DFT results

## TaO(AsO4) [Cmc21]
DFT-r2SCAN results
static k value: 15.3

## Na2Gd3VW4O20 [I-4]
r²SCAN, with HSE06's ε∞ results
static k value: 14.8

## As2Te2Se [R-3m]
HSE06+D3 results
static k value: 128.9
lab value: As2Te2Se (amorphous): static permittivity = 20

## BaPbTi2O6 [Amm2]
r²SCANh results
static k value: 132.5

## Si7P9H3 [P3]
DFT-r2SCAN results
static k value: 7.5

## Na2NiTiO4 [Pbcm]
r²SCAN+U, with HSE06's ε∞ results
static k value: 16.8

## Al2WO6 [P6/mcc]
r²SCAN0 results
static k value: 6.0

## Cu2SiO3 [Pmmn]
r²SCAN+U+rVV10 results
static k value: 10.9

## Li2ZrS3 [C2/m]
DFT-r2SCAN results
static k value: 24.6

## AcGaO3 [R-3c]
r²SCANh results
static k value: 28.3

## ordered CsTa0.4Nb0.6O2F2 [Cm]
DFT-r2SCAN results
static k value: 24.7

## ordered Ge0.75Si0.25S2 [C2]
r²SCAN+rVV10 results
static k value: 6.2

## Zn3NiTi2O9 [P3c1]
DFT-r2SCAN results
static k value: 43.5

## ordered Cd0.5Zn0.5S2 [P21/c]
HSEsol results
static k value: 14.7

## Li2ZrWN4 [Pc]
DFT-r2SCAN results
static k value: 15.6

## LiSr2Al(CN2)4 [Pban]
r²SCANh results
static k value: 9.6

## ordered In0.5Al0.5Sb [I-42d]
r²SCAN+rVV10 results
static k value: 13.8